DFT results

Sb$_{4}$Se$_{3}$ (space group #62), at 0.5 GPa by rVV10 => minimum optical phonon frequency ω$_{min}$ at the Γ point (imaginary modes negative) 19.68 cm⁻¹
LiAlSe2 (space group I-42d), on the lattice of LiAlS2 by PBEsol => ε(0) 7
Cu$_{6}$SiO$_{8}$ (space group #216) by sX-LDA => net spin moment 0.4 μB per atom
MnAgZnIn (space group #99), under uniaxial strain of -0.75% in the [110] direction by HSE06 (remark: doubtful: it relaxed to a cell whose proportions differ from the given one's by over 8%) => calculated bandgap energy 0.0 eV
ZrMoN$_{2}$ (space group #59), lattice fixed to that of ZrTiN$_{2}$ by PBEsol => calculated bandgap energy 0.0 eV
Ag$_{2}$Au (space group #71) by r2SCAN => bulk resistivity at room temperature 3 μΩ-cm
HfPtNiZn (space group F-43m) by PET-OMat-S (machine-learned potential) => elastic modulus C$_{11}$ 165.6 GPa, elastic modulus C$_{12}$ 165.8 GPa, elastic modulus C$_{44}$ 40.33 GPa
ordered Sn$_{0.5}$Ge$_{0.5}$N (space group #122), lattice fixed to that of ZnGeN$_{2}$ by PET-MAD-S 1.6 (machine-learned potential) => minimum optical phonon frequency ω$_{min}$ at the Γ point (imaginary modes negative) -299.1 cm⁻¹
MgCdSnS3 (space group P3m1), +1% biaxial strain in the (11-20) plane, other dimensions held by PBEsol (remark: without LO-TO splitting) => highest phonon wavenumber at q = 0 (without LO–TO splitting) 283 cm⁻¹
AlGeTe2 (space group R-3m) by HSE06 => cell volume per atom 25 Å3/atom
MoCuAl$_{4}$ (space group #166) by PBEsol => basal-plane resistivity scaling figure of merit (ρ$_{0λ}$) 15.78 10⁻¹⁶ Ω m², bulk resistivity × MFP, c direction 14.64 10⁻¹⁶ Ω m², polycrystalline Poisson's ratio ν (Hill average) 0.381, longitudinal wave velocity of the polycrystalline aggregate 5.740 km/s, transverse acoustic velocity v$_{T}$ in polycrystalline form 2.517 km/s, θ$_{D}$ from elastic constants 331.6 K
ordered Ga$_{0.75}$Al$_{0.25}$As (space group #160) by r2SCAN => calculated density 4.881 g/cc, average nearest-neighbour interatomic distance 2.453 Å, lattice constant a 4.010 Å, length of lattice vector c 39.27 Å, mean distance between the arsenic site and the 4 closest atoms 2.455 Å